| formula | case | method | remark | vacuum level shift relative to the unmodified surface, referenced to the electrostatic potential deep in the slab [eV] |
|---|---|---|---|---|
| (0001)-oriented GaN with OH (θ = 0.75) and H2O (θ = 0.25) preadsorbed on separate top Ga atoms, plus HCl adsorbed at an areal density of 1.9 × 10¹⁴ cm⁻² | 1.05 nm² cell | rev-vdW-DF2//r²SCAN+rVV10 | a rebuilt layer, which a real surface needn't reach; the polar slab has an unscreened field; the starting surface has a lower form | 0.40 |